DFT results

Within r2SCAN+rVV10, the P adatom on single-layer 1T-SnS2 (remark: may depend on the cell and k-mesh) is found to have an adatom–S bond length (shortest) at the most stable site of 2.12 Å, a vertical adatom height in the most favourable adsorption site, referenced to the clean surface's outermost atom of 1.39 Å, an atoms-in-molecules (AIM) charge at the lowest-energy site of 0.60 e and an adatom spin moment magnitude (Hirshfeld) at the preferred adsorption site of 0.03 Bohr magnetons. the C adatom on single-layer 1T-ZrS2 was studied in r2SCAN+rVV10 (remark: the adatom is metastable, as it's lower once it enters or rearranges the surface), where its adatom–S bond length (shortest) at the most stable site equals 1.81 Å, its vertical adatom height in the most favourable adsorption site, referenced to the clean surface's outermost atom equals -1.12 Å, its atoms-in-molecules (AIM) charge at the lowest-energy site equals -0.99 e and its adatom spin moment magnitude (Hirshfeld) at the preferred adsorption site equals 0.00 Bohr magnetons.